Calculated properties

Crystal; Space group; Theory; Bulk modulus K [GPa]
CdSb4; P21/c; PET-MAD-S 1.6 (machine-learned potential); 32
NaLiTa2O6; R3; PBEsol; 86
Cd4TeS3; P-43m; RPBE; 42
In3P2As; Imm2; RPBE; 49